According to rev-vdW-DF2//r2SCAN+rVV10, initially bare TiN(100), after adsorbing 1.4 Br per nm² (0.71 nm² cell) has a WF of 4.62 eV and a Φ(modified) − Φ(unmodified) of 1.43 eV.

According to HSE06 (relaxed in HSE06), the chlorine-on-oxygen substitutional defect in amorphous indium-gallium-zinc oxide (In:Ga:Zn molar ratio of 1:1:4) (O site, originally CN = 3 with r(O–Ga) = 1.85, 1.85 Å and r(O–Zn) = 1.92 Å, E_C − E_F = 0, w.r.t. ½Cl2 and ½O2) (remark: a learned potential made the glass; not checked against measurements; one site in one model; includes a lasting rearrangement of the glass) has a formation energy in charge state -1 of 3.78 eV.

At the PBEsol on r2SCAN+rVV10 geometries level, an isolated slab with 6 metal-atom layers built from bulk ferroelectric Pca21 HfO2 in the (001) orientation (polar c axis, 4 H2O adsorbed on each surface per 26 Å² cell, surfaces labeled by the as-cut polarization) (remark: not checked against measurements) shows a polymorph energy of the bulk from which the slab was cut, measured from the monoclinic (P21/c) bulk of 60.0 meV per cation.

According to r2SCAN+rVV10, the reaction Ta(NMe2)5 → TaC8H24N4* + C2H6N* (Ta(NMe2)5 = pentakis(dimethylamido)tantalum) on Mo(110) (clean surface) (1.12 nm² surface unit cell) (remark: not checked against measurements) has an energy change from isolated reactants to adsorbed products, surface annealed of -3.62 eV.

According to CCSD(T)//ωB97X-D3(BJ), the gas-phase dissociative ionization e⁻ + SiH(NHMe) → SiH⁺ + NHMe + 2 e⁻ (remark: not checked against measurements) has a thermochemical reaction threshold ΔE(0 K) of 12.24 eV.

According to ωB97M(2)//PBE0-D3(BJ), gaseous [MoF5]2 (remark: a ground state's spin is unsure) has a relative energy of the broken-symmetry singlet (triplet = 0) of 0.4 kJ/mol.

According to ωB97M-V//PBE0-D3(BJ), the gas-phase reaction Rh(Me-amd)3 + NH3 → Rh(NH2)(Me-amd)2 + HMe-amd (Me-amd: N,N'-dimethylacetamidinato) (remark: not checked against measurements; the saddle lies below the separated products; the reactants first form a complex; the barrier from the reactants' complex may be much higher) has an apparent enthalpy barrier of the single step at 298 K, relative to infinitely separated reactants of -29.4 kJ/mol, a ΔG‡ (298 K, 1 bar), one step, relative to separated reactants of 27 kJ/mol, a ΔG‡ (500 K, 1 bar), one step, relative to separated reactants of 63 kJ/mol and a ΔG‡ (700 K, 1 bar), one step, relative to separated reactants of 98 kJ/mol.

At the ωB97M-V//ωB97X-D3(BJ) level, the gas-phase dissociation InMe(Me-amd) → In(Me-amd) + CH3 (Me-amd: N,N'-dimethylacetamidinato) (remark: not checked against measurements) shows a ΔE_diss(0 K) of 0.94 eV.

At the ωB97M-V//ωB97X-D3(BJ) level, the gas-phase dissociative ionization e⁻ + ZnEtF → ZnF + C2H5⁺ + 2 e⁻ (remark: not checked against measurements) shows a thermochemical reaction threshold ΔE(0 K) of 11.00 eV.

At the r2SCAN with semicore states level, a Zn atom (bonded to 4 O at 1.92 to 2.00 Å) in amorphous 5:1:6 indium-gallium-zinc oxide (defect-free, melt-quenched sample 2) (remark: such values missed their lab check; a learned potential made the glass) shows a ⁶⁷Zn quadrupolar coupling constant C_Q of 10.9 MHz.

At the r²SCAN level, an In atom (neighbours O at 2.14, 2.14, 2.19, 2.19, 2.25 and 2.29 Å; nearest metal Ga at 3.20 Å; 4.66 Å from the defect) at an O vacancy (charge +1; the missing O was bonded to 1 In and 2 Ga; nearest metals Ga at 1.8 Å, Ga at 2.1 Å, In at 2.6 Å, Ga at 3.3 Å and Zn at 3.6 Å) in amorphous 3:2:1 indium-gallium-zinc oxide (remark: a learned potential made the glass; it may ionize in a larger cell; this form is never the stable one in HSE06) shows a s-channel spin population in the atom's projector augmented-wave sphere of 0.004 electrons, an α minus β p-electron population in the atom's PAW sphere of 0.001 electrons and a local d spin magnetization in the PAW sphere of 0.000 electrons.

According to r2SCAN+rVV10//rev-vdW-DF2, AlCl2F(ads) → AlCl2(ads) + F(ads) on CoAl(110) with mixed Al/Co termination (remark: the same calculation in rev-vdW-DF2 missed its lab check; no saddle was found on the path; the slab's lower magnetic state isn't used; the top lies below the separated reactants or products) has a barrier along the proposed path, relative to the adsorbed reactant of 0.50 eV and an energy of the highest point on the proposed path relative to the gas-phase reactant of -1.78 eV.

At the optB88-vdW//rev-vdW-DF2 level, the reaction Al(dmap)(CH3)* → Al(dmap)* + CH3* on Cu(111) (dmap: 1-dimethylamino-2-propoxide) (remark: the same calculation in rev-vdW-DF2 missed its lab check) shows an activation energy (E_a) relative to the adsorbed reactant state of 0.79 eV.

At the HSE level, a vacancy of C in 4H-SiC in P63mc (in its lowest form at each charge) (remark: not checked against measurements) shows a minimum principal component of the elastic dipole tensor for q = 0 (positive = expansive) of -13.6 eV, a P_2 (q = 0), elastic dipole tensor eigenvalue with P_1 ≤ P_2 ≤ P_3 (positive for expansion) of -9.1 eV and a largest eigenvalue of the defect force-dipole tensor at charge 0 (positive when the defect expands the lattice) of 13.3 eV.

According to r²SCAN, the bound B–vacancy pair, with the vacancy on the Ti site, in CTi in Fm-3m, no. 225 (remark: not checked against measurements; the lone vacancy reconstructs, with host C displaced off the lattice sites) has a log10 of the vacancy-to-host-atom ratio at which half of the boron is trapped at 100 °C of -42.3, a log10 of the vacancy-to-host-atom ratio at which half of the boron is trapped at 400 °C of -23.8 and a log10 of the vacancy-to-host-atom ratio at which half of the boron is trapped at 800 °C of -15.2.

At the scalar-relativistic MP2 level, a neutral Al atom interacting with a neutral Pt atom in vacuum (zero of energy at infinitely separated atoms, lowest electronic state obtained) (remark: not checked against measurements; lacks spin-orbit coupling, which matters here) shows an interatomic potential at 1.5 Å of 7.514 eV, an interatomic potential at 1.6 Å of 2.607 eV, an interatomic potential at 1.8 Å of -2.554 eV and an interatomic potential at 2 Å of -4.339 eV.